| Crystal | Space group | Case | Method | Remark | Log10 of Cu's tracer diffusion coefficient (or its upper limit) at 600 K in the perfect crystal, in dynamics under a potential corrected by DFT [cm²/s] | Log10 of Cu's ionic conductivity (or its upper limit) at 600 K in the perfect crystal, in dynamics under a potential corrected by DFT [S/cm] |
|---|---|---|---|---|---|---|
| Cu2W4O13 | Cc | element: Cu, temperature: 600, vacancies: 0 | PET-MAD corrected by r2SCAN, by classical dynamics | from simulated cells that differ widely | -6.25 | -1.64 |